{"formula": "amorphous Ga-Zn mixed oxide with a molar Ga-to-Zn ratio of 1:2", "case": "O atom (bonded to 2 Ga and 1 Zn; 3.98 Å from the defect) at interstitial H (charge +1; as a hydroxyl; nearest metals Zn at 2.3 Å, Zn at 2.4 Å, Ga at 2.5 Å, Zn at 2.5 Å and Zn at 2.5 Å)", "xc": "LAK on r²SCAN geometries", "remark": "such values missed their lab check; a learned potential made the glass", "¹⁷O QCC (C_Q) [MHz]": 5.38}
{"formula": "α-aluminium oxide", "case": "Tc replacing Al (TcAl), charge +3, spin 1/2, about C1 symmetry, nucleus: Al with 6 O at 1.84 to 1.95 Å, 3.35 Å from the atom with the most spin", "xc": "HSE06", "remark": "the sign means little, as η is near 1", "quadrupole coupling constant CQ(²⁷Al) [MHz]": -2.93, "electric field gradient asymmetry parameter": 0.99}
{"formula": "antipolar orthorhombic ZrO2 (Pbca) with 12.5 cat.% Y, 6.25 cat.% Ge and charge-compensating oxygen vacancies (3.12% of O sites)", "case": "stress-free, one quasi-random Zr26Y4Ge2O62 cell", "xc": "LDA", "remark": "not checked against measurements", "calculated energy band gap (counting any defect levels) [eV]": 3.59}
{"formula": "interstitial O near the Si4O5N2/Si(001) interface", "case": "0.1 Å into the amorphous Si4O5N2 from interface 1, bonded to 2 Si at charge 0, bonded to 2 Si at charge -2", "xc": "HSE06", "remark": "one site in one model; its rebonding leaves an atom further out short of a bond; this method missed its lab check", "isotropic Si-29 hyperfine coupling constant of the atom with the largest spin density, charge state -1 [MHz]": -193.2}